Simulation summary

| Formula | Symmetry | Functional | Volume [Å³ per atom] |
|---|---|---|---|
| tetragonal Y6Ru4ZnCd | P4/mmm | r2SCAN | 21.2 |